Al(C2H5)2(ads) → Al(C2H5)(ads) + C2H5(ads) on mixed-terminated (Al/Ni) NiAl(110) was studied in RPBE//rev-vdW-DF2 (remark: this method puts whole depositions too far uphill), where its energy change of the surface reaction, each species adsorbed on its own equals 0.27 eV.

Within RPBE//rev-vdW-DF2, cyclo[CH(CH3)CH2CH2CH2CH2] adsorbed on Sc/Si-terminated ScSi(010) (axes c < a < b) (remark: the same calculation in rev-vdW-DF2 missed its lab check) is found to have an adsorption energy E_ads (negative = bound) of 0.15 eV and an E_form using CH4 gas and H2 gas as references of 5.00 eV.

Within LAK on r2SCAN geometries, an O atom (bonded to 2 Ga and 1 Zn at 1.83 to 1.93 Å) in amorphous InGaZnO4 of low density (5.24 g/cm³) (defect-free, quenched sample 3) (remark: such values missed their lab check; a learned potential made the glass) is found to have a ¹⁷O QCC (C_Q) of 3.81 MHz.

A Zn atom (with a share of the trapped electrons; neighbours O at 1.93, 1.95 and 2.08 Å; nearest metal Ga at 2.53 Å; 1.68 Å from the defect) at an O vacancy (charge 0; the missing O was bonded to 1 In, 1 Ga and 1 Zn; nearest metals Ga at 1.6 Å, Zn at 1.7 Å, In at 2.3 Å, In at 3.0 Å and Zn at 3.1 Å) in amorphous In-Ga-Zn oxide (In:Ga:Zn = 4:2:3) was studied in DFT-r2SCAN (remark: not checked against measurements; a learned potential made the glass; with the core hole its sign may differ), where its initial-state Zn 1s core-level shift (CLS) from the mean Zn binding energy in the defect-free film equals 0.49 eV and its defect-induced initial-state shift in the Zn 1s binding energy of the same atom equals 0.73 eV.

Within DFT-HSE06, wurtzite AlN with Si on 4.17% of the cation sites and C on 4.17% of the anion sites (stress-free, one quasi-random Al46Si2C2N46 cell, single domain) (remark: the same calculation in r2SCAN+rVV10 missed its lab check) is found to have a 33 component of the piezoelectric strain tensor d of 5.3 pm/V, a 31 component of the piezoelectric strain tensor d of -2.1 pm/V, a 15 component of the piezoelectric strain tensor d of -2.5 pm/V and a substrate-clamped piezoelectric response d33,f along c of 4.05 pm/V.

The reaction O-[C3H9Si]* + Hf(NMe2)4 → O-Hf(NMe2)3* + [C3H9Si]NMe2 (Hf(NMe2)4 = tetrakis(dimethylamido)hafnium) at a full inhibitor layer of (dimethylamino)trimethylsilane (bound by SiMe3(NMe2) + H* → SiC3H9* + C2H7N; 3.9 per nm²), less one molecule per cell, on amorphous Ta2O5 with 4.7 OH per nm² (1.27 nm² cell, gas at 10 Pa) was studied in transition-state theory on ωB97M-V//r2SCAN+rVV10 (remark: not checked against measurements; from a constrained structure, not a true saddle; one patch of a glass that a learned potential made; the slab has a lower form; with estimated vibrations), where its log10 of the net rate per site in s⁻¹ at 150 °C, ignoring competing reactions equals -19.0, its log10 of the net rate per site in s⁻¹ at 250 °C, ignoring competing reactions equals -16.4 and its log10 of the net rate per site in s⁻¹ at 350 °C, ignoring competing reactions equals -14.7.

The band of the umbrella of CH3 bonded to N (4 modes per cell) at the reacting site after the step Hf(NEtMe)4 → Hf(NEtMe)3* + NEtMe* on bare Si(100), with buckled dimers (p(2×2)) (1.2 nm² cell) was studied in r2SCAN+rVV10 (remark: not checked against measurements; this method's intensities are noisy on Si and Ge, and weak ones by twofold or more; the product may have lower forms), where its out-of-plane IR intensity per cell equals 1.4 km/mol.

CH2CCH adsorbate on Si-terminated RhSi(011) with the MnP structure (lattice axes b < a < c) was studied in rev-vdW-DF2, where its shortest interfacial C–Si bond, adsorbate C to surface Si equals 1.85 Å, its shortest interfacial C–Rh bond, adsorbate C to surface Rh equals 2.24 Å, its C–H bond distance in the adsorbate equals 1.09 Å and its d_max(C-C) within the adsorbate equals 1.50 Å.

An O atom (bonded to 3 Ga and 1 Zn; to 2 Ga and 1 Zn without the defect; 2.72 Å from the defect) at an O vacancy holding one H (charge -1; as H on metal; the missing O was bonded to 2 Ga and 2 Zn; nearest metals Zn at 1.9 Å, Ga at 2.1 Å, Ga at 2.1 Å, Zn at 2.2 Å and Zn at 3.2 Å) in amorphous Ga-Zn oxide (Ga:Zn = 1:1) was studied in DFT-r2SCAN (remark: such values missed their lab check; a learned potential made the glass; metals trap two of the electrons, and in HSE06 such forms are almost never as stable as charge +1), where its ¹⁷O QCC (C_Q) equals -3.94 MHz and its electric-field-gradient (EFG) asymmetry η equals 0.38.

interstitial Mo inside the layer in free-standing monolayer MoS2 (2H) under 2% biaxial compression was studied in dielectric-dependent range-separated hybrid r2SCAN, where its stable charge state at midgap Fermi level equals 0.00 e, its most positive thermodynamically stable charge equals 1 e and its most negative thermodynamically stable charge equals -1 e.

Within DFT-PBEsol, wurtzite GaN with Zn on 16.7% of the cation sites and Ti on 16.7% of the cation sites ((0001) film at 0% biaxial strain, one quasi-random Ga32Zn8Ti8N48 cell) (remark: not checked against measurements) is found to have an ε⊥^S (static, E ⊥ c) of 12.13 and a low-frequency dielectric constant for E ∥ c, clamped cell of 14.15.

NiP [Pbca] was studied in rev-vdW-DF2 (remark: not checked against measurements), where its formation energy per atom (from solid Ni and black phosphorus) equals -0.5 eV/atom.

Within transition-state theory on ωB97M(2)//PBE0-D3(BJ), the gas-phase reaction SnH3(CF3) → SnH2 + CHF3 (remark: not checked against measurements) is found to have a log10 k∞ (s⁻¹) at 200 °C of -13.0, a log10 k∞ (s⁻¹) at 300 °C of -8.3 and a log10 k∞ (s⁻¹) at 400 °C of -5.0.

Within DFT-r2SCAN, an O atom (bonded to 2 In and 2 Zn; 3.23 Å from the defect) at an O vacancy (charge 0; the missing O was bonded to 3 In and 1 Ga; nearest metals In at 2.0 Å, In at 2.1 Å, In at 2.3 Å, Ga at 2.6 Å and In at 3.5 Å) in amorphous In-Ga-Zn oxide (In:Ga:Zn = 5:1:3) (remark: such values missed their lab check; a learned potential made the glass; it may ionize in a larger cell) is found to have a ¹⁷O QCC (C_Q) of -2.79 MHz and an electric-field-gradient (EFG) asymmetry η of 0.47.

inward migration of oxygen at the Al/Sc-terminated (111) surface of Al3Sc (1.1 O/nm², most stable site at depth ≤ 2.15 Å → most stable site at 2.15–4.3 Å depth) was studied in r2SCAN+rVV10 + harmonic transition-state theory on rescaled rev-vdW-DF2 geometries and vibrations (remark: not checked against measurements), where its log₁₀ rate constant (s⁻¹) at 200 °C equals 8.4, its log₁₀ rate constant (s⁻¹) at 300 °C equals 9.2 and its log₁₀ rate constant (s⁻¹) at 400 °C equals 9.7.

The reaction Si-H + HF → Si-F + H2 of one molecule with one Si-H bond in amorphous Si44N62H26 (a model of SiN:H at 20 at.% H concentration) (at one bond of length 1.48 Å chosen for a low saddle-point energy, nearest-neighbour distances of the attacked Si 1.48 Å (H) and 1.71, 1.76, 1.79 Å (N), leaving H coordinated to 1 Si) was studied in rev-vdW-DF2 on r2SCAN+rVV10 geometries (remark: not checked against measurements; the glass is a bond-switching model), where its reactant complex energy with respect to the isolated molecule and the empty glass equals -0.89 eV.

Within r2SCAN+rVV10, one palladium atom on a free-standing, defect-free graphene sheet (as-landed position, N_sheet = 72 with PBC) is found to have an electron work function at the surface on the atom's side of 3.92 eV.

the gas-phase ion-pair formation e⁻ + In(allyl)Me → In(allyl)⁺ + CH3⁻ + e⁻ was studied in B2GP-PLYP-D3(BJ)//ωB97X-D3(BJ) (remark: not checked against measurements), where its thermochemical onset at 0 K equals 7.61 eV.

the gas-phase reaction SiH2(CH3)2 → SiH2CH3 + CH3 was studied in a collision-limit estimate on PBE0-D3(BJ) with Lindemann falloff (remark: not checked against measurements), where its log10 of an upper bound on the rate constant in s⁻¹ at 300 °C, in 100 Pa of N2 equals -14.4.

the gas-phase reaction Zr(NMe2)3(OtBu) → Zr(NMe2)3 + OtBu was studied in ωB97M-V//PBE0-D3(BJ) (remark: not checked against measurements), where its BDE_298 equals 496.0 kJ mol⁻¹, its ΔGr at 298 K and 1 bar equals 444 kJ mol⁻¹, its ΔGr at 500 K and 1 bar equals 404 kJ mol⁻¹ and its ΔGr at 700 K and 1 bar equals 364 kJ mol⁻¹.

An In atom (bonded to 5 O; to 6 O without the defect; 2.43 Å from the defect) at an O vacancy holding one H (charge +1; as H on metal; the missing O was bonded to 3 In and 1 Zn; nearest metals In at 2.0 Å, In at 2.2 Å, Zn at 2.3 Å, In at 2.4 Å and Zn at 3.2 Å) in amorphous In-Ga-Zn oxide (In:Ga:Zn = 4:1:1) was studied in LAK on r2SCAN geometries (remark: such values missed their lab check, which had only other elements; a learned potential made the glass; the sign means little, as η is near 1), where its C_Q (e²qQ/h) of ¹¹⁵In equals -85 MHz.

Mo(C6H6)2 adsorbed on a full inhibitor layer of aniline (bound by aniline → C6H6N* + ½ H2; 2.6 per nm²) on Mo (110), bare (lateral cell area 1.54 nm², under 10 Pa of gas) was studied in transition-state theory on r2SCAN+rVV10 (remark: not checked against measurements; a structure isn't fully relaxed; with estimated vibrations), where its log10 θ_mol,eq (fractional, non-reactive) at 250 °C equals -7.1.

the gas-phase reaction GeMe3(OPh) → GeMe3 + OPh was studied in PBE0-D3(BJ), where its Ge-O bond length to the leaving ligand in the reactant equals 1.813 Å, its Σ(Wiberg-Mayer bond orders) to the leaving ligand equals 0.70, its relaxed stretching force constant of the bond being broken equals 308 N/m, its sum of Bader atomic charges over the leaving ligand in the reactant equals -0.70 e and its vertical electronic dissociation energy (unrelaxed fragments) equals 356 kJ mol⁻¹.

Within HSE06-D3//r2SCAN+rVV10, SiMe2Cl2 adsorbed on hydroxylated monoclinic ZrO2(-111), with 4.5 bridging OH per nm² (coverage 0.75 per nm², intact) (remark: not checked against measurements; partly dissociated, with a bond stretched by over 18%; at best metastable, as a reacted form is lower in r2SCAN+rVV10; a bond of the surface opens) is found to have an adsorption energy (negative if bound) of -1.30 eV.